Calculated properties

Q: What does rev-vdW-DF2 give for NH2N/Rh(111)?
A: The shortest N-Rh distance (adsorbate N, surface Rh) is 1.98 angstrom, the adsorbate N–N bond length is 1.36 angstrom and the N–H bond length in the adsorbate is 1.02 angstrom.